Formula & System & Functional & Remark & O 1s BE (vs. E_vac of the adsorbate-free surface, one-point calibration to experiment) [eV] & ΔBE(O 1s) vs. the substrate peak [eV] & O 1s BE shift from the substrate line (initial-state part only) [eV] & Final-state relaxation term in BE(O 1s) − BE(substrate O 1s) [eV] \\
\hline
SiO2 (amorphous, dried, strained and exposed Si, free OH: 1.4/nm²) & surface O atom (bonded to 3 Si; 3.7 Å below the adsorbate-free surface's top heavy atom) beside reacted SiHCl3 (split into Cl3Si (on O) and H (on Si)), at a coverage of 0.69/nm² & r²SCAN ΔSCF on r²SCAN+rVV10 geometries & its lab check passed, but had no case like this; one small patch, and a learned potential made the glass; the surface is metastable, as it has a lower form; other products may be lower & 539.05 & 0.88 & 1.38 & -0.50 \\